{"compound": "orthorhombic Ti₃Ni₂Si₃", "space_group": "Cmcm, no. 63", "method": "DFT (r2SCAN)", "average Bader volume of Ti [Å^3]": 10.6, "average Bader volume of Ni [Å^3]": 14.0, "average Bader volume of Si [Å^3]": 16.1}
{"compound": "DyAgSe2", "space_group": "I41md", "method": "r²SCAN shifted to the HSE06 gap", "ordinary refractive index at 589 nm": 3.09, "index of refraction for c-polarized light (589 nm)": 2.93}
{"compound": "monoclinic HfRhZn₁₁", "space_group": "C2/m, no. 12", "method": "DFT (r2SCAN)", "computed band gap including spin-orbit coupling [eV]": 0.00}
{"compound": "Ta2Co2RuIrZn2", "space_group": "P-4m2", "method": "DFT (r2SCAN)", "net spin moment [Bohr magnetons per atom]": 0.01}
{"compound": "rhombohedral Pd₃InSb₈", "space_group": "R3̄, no. 148", "method": "r²SCAN+rVV10", "unscreened Drude plasma frequency ħω_p [eV]": 3.85, "position of the lowest plasmon resonance [eV]": 15.47, "solar absorptivity of the opaque material [%]": 38, "daylight transmittance of a 10 nm film [%]": 14, "hyperbolic spectral bandwidth Δ(ħω) [eV]": 0.00, "mean imaginary part of the interband dielectric function from 800 to 2500 nm": 36}
{"compound": "hexagonal NiPtZn₃Sn₂", "space_group": "P6₃/mmc, no. 194", "method": "DFT (r2SCAN)", "formation enthalpy [eV/atom]": -0.33}
{"compound": "orthorhombic Sr₃CrP₃", "space_group": "Cmce, no. 64", "method": "r²SCAN+rVV10", "electron effective mass along [001] [mₑ]": 1.8, "b-axis electron effective mass [mₑ]": 1.8, "electron effective mass along the a axis [mₑ]": 2.6}
{"compound": "CaMg6Zr", "space_group": "P-6m2", "method": "DFT (r2SCAN)", "absorption cross section per unit volume of a small sphere in water from 400 to 700 nm [μm²/μm³]": 17, "absorption cross section per unit volume of a small sphere in water from 700 to 1350 nm [μm²/μm³]": 5.6}
{"compound": "Ta3CP", "space_group": "Cmcm", "method": "DFT (r2SCAN)", "5d orbital population per Ta atom (occupied states)": 4.1, "normalized first moment of the occupied Ta 5d projected density of states about EF [eV]": -3.71, "2p orbital population per C atom (occupied states)": 3.3, "normalized first moment of the occupied C 2p projected density of states about EF [eV]": -5.08, "3p orbital population per P atom (occupied states)": 3.6, "normalized first moment of the occupied P 3p projected density of states about EF [eV]": -5.72}
{"compound": "monoclinic CsAl₃S₅", "space_group": "P2₁/c, no. 14", "method": "r²SCAN+rVV10", "average volume per atom [A^3/atom]": 25.9}
{"compound": "tetragonal BaPdCu₅P₂", "space_group": "P4/mmm, no. 123", "method": "DFT (r2SCAN)", "formation enthalpy [eV/atom]": -0.41}
{"compound": "RbAgNiCl6", "space_group": "P312", "method": "r²SCAN+U+rVV10", "me* [mₑ]": 13.00}
{"compound": "Ag(NH3)CN", "space_group": "Pbcm", "method": "r²SCAN+rVV10", "1s orbital population per H atom (occupied states)": 0.4, "hydrogen 1s band centre (filled states only, valence band top at zero) [eV]": -7.42}
{"compound": "ScV6Ge6", "space_group": "P6/mmm", "method": "DFT (r2SCAN)", "rigidity modulus [GPa]": 108, "E [GPa]": 262, "Poisson's ratio ν": 0.22, "density [g/cm3]": 6.70, "bulk modulus B [GPa]": 154, "universal anisotropy index (5G_V/GR + KV/KR − 6)": 0.00}
{"compound": "triclinic Pd₁₃Zn₂", "space_group": "P1̄, no. 2", "method": "DFT (r2SCAN)", "net spin moment [Bohr magnetons per atom]": 0.16}
{"compound": "orthorhombic Cs₂SrCdSb₂", "space_group": "Pmc2₁, no. 26", "method": "r²SCAN+rVV10", "rigidity modulus [GPa]": 15.2, "E [GPa]": 37.4, "Poisson's ratio ν": 0.23, "density [g/cm3]": 5.30, "bulk modulus B [GPa]": 23.0, "universal anisotropy index (5G_V/GR + KV/KR − 6)": 0.38}